Within r2SCAN fit to orders, Monte Carlo, MnCoSe2 [I-42d] (transition: Curie) is found to have a TC (energy-mapping method) of 314 K.